{"compound": "triclinic C19Cr2Fe3O19Sb2", "space_group": "No. 2", "method": "rVV10", "remark": "doubtful: the cell isn't fully relaxed", "harmonic average of the effective mass of holes over crystal directions [mₑ]": 4.081}
{"compound": "monoclinic Mg2Pd2TeSeO12", "space_group": "No. 5", "method": "HSE06 hybrid DFT", "remark": "doubtful", "harmonic average of the effective mass of holes over crystal directions [mₑ]": 2.540}